DFT results

Task: estimate the rev-vdW-DF2 result for the carbon-depositing step CCHCHC* → CHCHC* + C* on the (321) face of molybdenum.
Answer: d(C–C) at the saddle point for the bond being cleaved 2.08 angstrom, magnitude of the imaginary vibrational wavenumber at the saddle point, slab kept rigid 306 cm⁻¹, transition-state net Bader charge of the adsorbate -2.36 e and zero-point vibrational energy correction to the forward reaction barrier -0.05 eV

Q: What does rev-vdW-DF2 give for the reaction cyclo[CCCHCHCH]* → CHCHCHCC* on Si-terminated PtSi(011) (axes b < a < c)?
A: The d(C–C) at the saddle point for the bond being cleaved is 2.65 angstrom, the magnitude of the imaginary vibrational wavenumber at the saddle point, slab kept rigid is 210 cm⁻¹, the transition-state net Bader charge of the adsorbate is -1.49 e and the zero-point vibrational energy correction to the forward reaction barrier is -0.09 eV.

Q: What does rev-vdW-DF2 give for the reaction CCHCHCHCC* → CHCHCHC* + C2* on Al-terminated Al3Ti(110) (remark: the barrier may be too low, as DFT didn't follow the whole path)?
A: The d(C–C) at the saddle point for the bond being cleaved is 2.38 angstrom, the magnitude of the imaginary vibrational wavenumber at the saddle point, slab kept rigid is 213 cm⁻¹, the transition-state net Bader charge of the adsorbate is -5.06 e and the zero-point vibrational energy correction to the forward reaction barrier is -0.07 eV.

Task: estimate the rev-vdW-DF2 result for CH<sub>3</sub>C(C)CH* dissociation to CH<sub>3</sub>CC* + CH* on TaSi<sub>2</sub>(10-12)-Si.
Answer: d(C–C) at the saddle point for the bond being cleaved 2.16 angstrom, magnitude of the imaginary vibrational wavenumber at the saddle point, slab kept rigid 301 cm⁻¹, transition-state net Bader charge of the adsorbate -3.01 e and zero-point vibrational energy correction to the forward reaction barrier -0.09 eV

Q: What does rev-vdW-DF2 give for the carbon-depositing step CCHCC* → CHCC* + C* on the (0001) face of ruthenium?
A: The d(C–C) at the saddle point for the bond being cleaved is 2.04 angstrom, the magnitude of the imaginary vibrational wavenumber at the saddle point, slab kept rigid is 408 cm⁻¹, the transition-state net Bader charge of the adsorbate is -1.23 e and the zero-point vibrational energy correction to the forward reaction barrier is -0.07 eV.

Task: estimate the rev-vdW-DF2 result for the reaction CCCC* → CCC* + C* on Si-terminated CoSi2(111) (remark: the saddle has no imaginary mode on a rigid slab; the surface itself rearranges).
Answer: d(C–C) at the saddle point for the bond being cleaved 2.24 angstrom, transition-state net Bader charge of the adsorbate -4.53 e and zero-point vibrational energy correction to the forward reaction barrier -0.07 eV

Q: What does rev-vdW-DF2 give for the formation of CF<sub>3</sub>* and CO* from CF<sub>3</sub>CO* on the (111) facet of Rh already carrying 4.0 CO* per nm² (A = 1.01 nm²)?
A: The d(C–C) at the saddle point for the bond being cleaved is 2.02 angstrom, the magnitude of the imaginary vibrational wavenumber at the saddle point, slab kept rigid is 365 cm⁻¹, the transition-state net Bader charge of the adsorbate is -0.44 e and the zero-point vibrational energy correction to the forward reaction barrier is -0.06 eV.

Task: estimate the rev-vdW-DF2 result for CHCC* → CHC* + C* on Al/Sc-terminated Al<sub>3</sub>Sc(111) (remark: a much lower path may exist).
Answer: d(C–C) at the saddle point for the bond being cleaved 1.88 angstrom, magnitude of the imaginary vibrational wavenumber at the saddle point, slab kept rigid 223 cm⁻¹, transition-state net Bader charge of the adsorbate -4.93 e and zero-point vibrational energy correction to the forward reaction barrier -0.09 eV

Q: What does rev-vdW-DF2 give for scission of surface-bound CHCHCHCHCH into surface-bound CHCHCH and C<sub>2</sub>H<sub>2</sub> on the Ni/Si termination of NiSi(111)?
A: The d(C–C) at the saddle point for the bond being cleaved is 2.11 angstrom, the magnitude of the imaginary vibrational wavenumber at the saddle point, slab kept rigid is 447 cm⁻¹, the transition-state net Bader charge of the adsorbate is -2.80 e and the zero-point vibrational energy correction to the forward reaction barrier is -0.07 eV.

Task: estimate the rev-vdW-DF2 result for CH<sub>2</sub>C* dissociation into CH<sub>2</sub>* and C* on the Al-terminated RuAl(100) surface.
Answer: d(C–C) at the saddle point for the bond being cleaved 2.25 angstrom, magnitude of the imaginary vibrational wavenumber at the saddle point, slab kept rigid 330 cm⁻¹, transition-state net Bader charge of the adsorbate -2.93 e and zero-point vibrational energy correction to the forward reaction barrier -0.09 eV

Task: estimate the rev-vdW-DF2 result for breakdown of CH<sub>2</sub>CO already adsorbed on tungsten (110) into CH<sub>2</sub>* and CO*.
Answer: d(C–C) at the saddle point for the bond being cleaved 1.86 angstrom, magnitude of the imaginary vibrational wavenumber at the saddle point, slab kept rigid 331 cm⁻¹, transition-state net Bader charge of the adsorbate -1.36 e and zero-point vibrational energy correction to the forward reaction barrier -0.09 eV

Q: What does rev-vdW-DF2 give for the reaction C2H5* → CH3* + CH2* on Ni(111)?
A: The d(C–C) at the saddle point for the bond being cleaved is 2.08 angstrom, the magnitude of the imaginary vibrational wavenumber at the saddle point, slab kept rigid is 388 cm⁻¹, the transition-state net Bader charge of the adsorbate is -0.36 e and the zero-point vibrational energy correction to the forward reaction barrier is -0.11 eV.

Task: estimate the rev-vdW-DF2 result for CCCCC* formation from the C5* ring on Ir(211) (ring-C5: a ring of bare carbon atoms).
Answer: d(C–C) at the saddle point for the bond being cleaved 1.92 angstrom, magnitude of the imaginary vibrational wavenumber at the saddle point, slab kept rigid 653 cm⁻¹, transition-state net Bader charge of the adsorbate -1.08 e and zero-point vibrational energy correction to the forward reaction barrier -0.07 eV

Q: What does rev-vdW-DF2 give for the reaction CCHCHC* → CHCHC* + C* on Al-terminated γ-TiAl(110)?
A: The d(C–C) at the saddle point for the bond being cleaved is 2.21 angstrom, the magnitude of the imaginary vibrational wavenumber at the saddle point, slab kept rigid is 388 cm⁻¹, the transition-state net Bader charge of the adsorbate is -4.31 e and the zero-point vibrational energy correction to the forward reaction barrier is -0.06 eV.

Q: What does rev-vdW-DF2 give for CCCC* dissociation into CCC* and C* on the Si-terminated Mo<sub>3</sub>Si(110) surface?
A: The d(C–C) at the saddle point for the bond being cleaved is 1.95 angstrom, the magnitude of the imaginary vibrational wavenumber at the saddle point, slab kept rigid is 449 cm⁻¹, the transition-state net Bader charge of the adsorbate is -2.90 e and the zero-point vibrational energy correction to the forward reaction barrier is -0.09 eV.

Q: What does rev-vdW-DF2 give for CCHCHCCHC(ads) → CCHCHC(ads) + CHC(ads) on C54-phase TiSi<sub>2</sub>(111) with Si termination (remark: the surface itself rearranges)?
A: The d(C–C) at the saddle point for the bond being cleaved is 2.07 angstrom, the magnitude of the imaginary vibrational wavenumber at the saddle point, slab kept rigid is 171 cm⁻¹, the transition-state net Bader charge of the adsorbate is -4.64 e and the zero-point vibrational energy correction to the forward reaction barrier is -0.12 eV.

Task: estimate the rev-vdW-DF2 result for breakdown of C<sub>2</sub>H<sub>5</sub> already adsorbed on platinum (111) into CH<sub>3</sub>* and CH<sub>2</sub>*.
Answer: d(C–C) at the saddle point for the bond being cleaved 1.91 angstrom, magnitude of the imaginary vibrational wavenumber at the saddle point, slab kept rigid 539 cm⁻¹, transition-state net Bader charge of the adsorbate 0.05 e and zero-point vibrational energy correction to the forward reaction barrier -0.08 eV

Task: estimate the rev-vdW-DF2 result for CH<sub>2</sub>CH* → CH<sub>2</sub>* + CH* on hex. MoSi<sub>2</sub>(10-11) (Si-term.).
Answer: d(C–C) at the saddle point for the bond being cleaved 2.00 angstrom, magnitude of the imaginary vibrational wavenumber at the saddle point, slab kept rigid 448 cm⁻¹, transition-state net Bader charge of the adsorbate -1.86 e and zero-point vibrational energy correction to the forward reaction barrier -0.10 eV

Q: What does rev-vdW-DF2 give for breakdown of CHCHO already adsorbed on copper (111) into HCO* and CH*?
A: The d(C–C) at the saddle point for the bond being cleaved is 2.33 angstrom, the magnitude of the imaginary vibrational wavenumber at the saddle point, slab kept rigid is 116 cm⁻¹, the transition-state net Bader charge of the adsorbate is -0.83 e and the zero-point vibrational energy correction to the forward reaction barrier is -0.10 eV.

Q: What does rev-vdW-DF2 give for CH<sub>2</sub>C* → CH<sub>2</sub>* + C* on Al/Ni-terminated NiAl(110)?
A: The d(C–C) at the saddle point for the bond being cleaved is 2.12 angstrom, the magnitude of the imaginary vibrational wavenumber at the saddle point, slab kept rigid is 373 cm⁻¹, the transition-state net Bader charge of the adsorbate is -2.18 e and the zero-point vibrational energy correction to the forward reaction barrier is -0.08 eV.

Q: What does rev-vdW-DF2 give for C2(ads) → 2 C(ads) on Al<sub>3</sub>Ta(110) (Al termination) (remark: a much lower path may exist)?
A: The d(C–C) at the saddle point for the bond being cleaved is 2.21 angstrom, the magnitude of the imaginary vibrational wavenumber at the saddle point, slab kept rigid is 495 cm⁻¹, the transition-state net Bader charge of the adsorbate is -4.20 e and the zero-point vibrational energy correction to the forward reaction barrier is -0.06 eV.

Task: estimate the rev-vdW-DF2 result for the reaction cyclo[C(CH2)CCCHCH]* → CH2C(C)CHCHC* on Sc/Si-terminated ScSi(010) (axes c < a < b).
Answer: d(C–C) at the saddle point for the bond being cleaved 2.28 angstrom, magnitude of the imaginary vibrational wavenumber at the saddle point, slab kept rigid 304 cm⁻¹, transition-state net Bader charge of the adsorbate -2.93 e and zero-point vibrational energy correction to the forward reaction barrier -0.08 eV

Q: What does rev-vdW-DF2 give for the reaction CH2CH* → CH2* + CH* on N/Ti-terminated TiN(100)?
A: The d(C–C) at the saddle point for the bond being cleaved is 2.95 angstrom, the magnitude of the imaginary vibrational wavenumber at the saddle point, slab kept rigid is 102 cm⁻¹, the transition-state net Bader charge of the adsorbate is -0.74 e and the zero-point vibrational energy correction to the forward reaction barrier is -0.11 eV.

Task: estimate the rev-vdW-DF2 result for breakdown of CHCN already adsorbed on cobalt (0001) into CH* and CN*.
Answer: d(C–C) at the saddle point for the bond being cleaved 2.24 angstrom, magnitude of the imaginary vibrational wavenumber at the saddle point, slab kept rigid 156 cm⁻¹, transition-state net Bader charge of the adsorbate -1.30 e and zero-point vibrational energy correction to the forward reaction barrier -0.03 eV